First-principles data

Formula & System & Theory & Remark & Result \\
\hline
α-cristobalite SiO2(101) surface with 4.9 single silanol groups/nm² & reaction O-AlMe(OiPr)* + H2O → O-AlMe(OH)* + iPrOH (co-reactant's ligand exchange; following O-H* + AlMe2(OiPr) → O-AlMe(OiPr)* + CH4; the grafted Al is bonded to one O and one OH of the surface), 1.63 nm² supercell & r2SCAN+rVV10 & includes a rearrangement of the surface & ΔZPE of adsorption prior to reaction 0.11 eV \\
clean AlN(0001)-2×2 with Al adatoms & reaction Si2H6(g) → SiH3* + SiH3* (dissociative adsorption; SiH3 goes to the Al adatom and SiH3 to the Al rest atom) at an adatom and the nearest rest atom (bare Al and bare Al), 1.00 nm² cell & r2SCAN+rVV10 & - & ΔZPE of adsorption prior to reaction 0.02 eV \\
pristine MgO(100) surface & ligand transfer O* + COCl2 → O-COCl* + Cl*, which hands Cl to a top Mg atom (originally bonded to 5 O), 1.41 nm² surface cell & r2SCAN+rVV10 & - & ΔZPE_ads (before reaction) 0.01 eV; zero-point energy correction to the reaction energy, from separated reactants to product 0.05 eV \\
H-covered InN(0001) surface & reaction GaCl3(g) + H* → GaCl2* + HCl(g) (exchange with a surface group; the molecule's Cl atom bonds to the surface group's H atom, and the rest of the molecule stays on the surface) at a surface In atom, H on 3 of every 4 surface atoms, 1.30 nm² slab cell & r2SCAN+rVV10 & - & zero-point vibrational energy (ZPVE) correction to the adsorption energy of the reactant before it reacts 0.04 eV; zero-point vibrational energy (ZPVE) correction to the reaction energy between separated reactants and separated products 0.01 eV \\